First-principles data

pristine Si(100) in the p(2×2) buckled-dimer reconstruction after an uptake of 0.8 HBr nm⁻², recoil ejection of SiBr from the surface, kick along the outward normal to the group SiBr as a whole, which has 3 Si-Si bonds to the surface and whose Si lies 2.09 Å below the highest atom, 1.18 nm² cell at 0 K, one trajectory after a recoil of 17.86 eV by r2SCAN molecular dynamics => highest force resisting detachment of SiBr from the surface 4.48 eV/Å, SiBr displacement along the outward normal at peak force 1.12 angstrom, off-normal angle of the SiBr trajectory as it gets clear of the surface 11 °, tangential translational energy of the SiBr fragment as it breaks free of the surface 0.23 eV, kinetic part of the SiBr rovibrational energy at escape 0.00 eV, slab kinetic energy as SiBr clears the surface 0.78 eV